First-principles data

MACE-MPA-0 (machine-learned potential) run on Sc6HfZrO12 (Pm, #6) finished: modulus of rigidity (Hill average) = 77.93 GPa, aggregate Young's modulus Y (VRH) = 203.3 GPa, maximum phonon frequency at Γ (simulation cell) = 601.4 cm-1, formation energy referenced to the P21/m phases of Sc3ZrO6 and Sc3HfO6 = -0.142 meV per atom, polycrystalline Poisson's ratio ν (Hill average) = 0.304, isotropic aggregate VP = 7.154 km/s
PBEsol run on Ba2Mg6Ga3 (P31m), neutral Ga vacancy, 33-atom cell, from the pure elements finished: formation enthalpy = 0.9 eV
PBEsol run on zinc aluminum selenide (ZnAl2Se4) (I41/amd, #141), phosphorus substituting for selenium, 1 out of 32 finished: substitution energy = 2.0 eV
HSE06 run on Rb2OsF2Br4 (C2/m, #12), tantalum substituting for osmium, 1 out of 4 (remark: doubtful: it includes the strain energy of another functional's geometry) finished: substitution energy = -5.0 eV
PBEsol run on NbW3Mo2 (Imma, #74) finished: cell volume per atom = 16 Å³ per atom
HSE12s+SOC run on MgNiIn (Pnma) finished: computed band gap = 0.0 eV
HLE16 run on (100) Rb2PtAs2 surface (Cmcm, #63), slab thickness = 13.2 Å finished: computed band gap = 0.9 eV
r²SCAN+SOC run on Ag3Cu2Al2 (R3m, #160) finished: density of states within about 0.2 eV of the Fermi energy = 0.274 states/eV per atom